Simulation summary

cubic antiperovskite Ca₃GeO, +3% isotropic strain within the (001) plane
functional: LDA
reflectance at 589 nm: 39.25 %
refractive index at 589 nm: 3.349
extinction coefficient at 589 nm: 1.771
refractive index at 193 nm: 0.803
extinction coefficient at 193 nm: 1.442

CsHI₂ (I4/mcm), -1% strain applied along the [100] axis
functional: PBEsol
hole mass (harmonic mean over directions): 0.974 m_e
energy relative to the unstrained cell: 0.127 meV/atom
uniaxial stress, positive in tension: -0.102 GPa